crystal & symmetry & method & result \\
\hline
L10 NiCu & - & r2SCAN & absorptive part of the interband relative permittivity at 0.5 eV 41; absorptive part of the interband relative permittivity at 0.75 eV 38; absorptive part of the interband relative permittivity at 1 eV 31; absorptive part of the interband relative permittivity at 1.25 eV 24; absorptive part of the interband relative permittivity at 1.5 eV 19; absorptive part of the interband relative permittivity at 2 eV 17 \\
AgGeH$_{2}$F$_{8}$ & P-1, #2 & r2SCAN+rVV10 shifted to the HSE06 gap & refractive index at 589 nm for light polarized at 49° to a 1.44; refractive index at 589 nm for light polarized at 35° to b 1.55; index of refraction at 589 nm for light polarized 28° from the c-axis 1.66 \\
Pb$_{2}$MgPuO$_{8}$ & Cmmm, #65 & HSE06 & calculated direct band gap 2.79 eV \\
Ag$_{3}$Al$_{4}$ & R-3m, #166 & r2SCAN & volume-normalized absorption cross section of a small nanosphere in water (400–700 nm) 7.2 μm²/μm³; volume-normalized absorption cross section of a small nanosphere in water (700–1350 nm) 2.1 μm²/μm³ \\
Pd14AgGe & Amm2 & r2SCAN & ΔE$_{f}$ -0.07 eV per atom \\
MgTiO(BO$_{3}$) & P2$_{1}$/c, #14 & r2SCAN+U & ΔE$_{f}$ -3.02 eV per atom \\
Lu$_{2}$HfIr$_{3}$ & P4/mmm, #123 & r2SCAN & R at λ = 450 nm 36 %; R at λ = 550 nm 47 %; R at λ = 633 nm 58 %; R at λ = 650 nm 60 % \\
Ca2MnGeO6 & P21/c & r2SCAN+U & density-of-states mass of conduction electrons 1.3 m0; electron effective density of states (Nc) at 300 K 3.6e+19 cm^-3; spacing of the two lowest conduction bands in the spin channel of the CBM 0.00 eV; energy distance to the bottom of the conduction band of opposite spin 1.19 eV; m$_{h}$* 4.7 m0; valence-band density-of-states effective mass 6.4 m0 \\